{"formula": "(001)-oriented TiMnO4 surface", "sg": "P2/c, no. 13", "case": "7.3 Å slab", "xc": "r2SCAN+rVV10", "remark": "not the ground state", "total magnetic moment per atom [μB per atom]": 0.5}
{"formula": "HfVSnS6", "sg": "Cm, no. 8", "case": "freestanding sheet, number of layers: 1", "xc": "N12", "total magnetic moment per atom [μB per atom]": 0.1}
{"formula": "(110)-oriented CoNi2 surface", "sg": "C2/c, no. 15", "case": "10.6 Å slab", "xc": "GAM", "total magnetic moment per atom [μB per atom]": 1.1}
{"formula": "(101)-oriented CsCo2P2 surface", "sg": "I4/mmm, no. 139", "case": "14.1 Å slab", "xc": "DFT-PBEsol", "total magnetic moment per atom [μB per atom]": 0.1}